DFT results

Within DFT-r2SCAN, Zn at the coincidence interface of Mo(110) with Si-terminated 3C-SiC(111) (one solute atom per 0.84 nm², matched at 6:5 surface cells, rotated by 19.5°, SiC strained by 2.3% and 0.2%) (remark: not checked against measurements; an idealized interface, with no sites tried inside the SiC) is found to have a free-surface segregation energy from a substitutional site in bulk Mo (negative if bound) (solute on the Mo fracture surface) of -1.33 eV.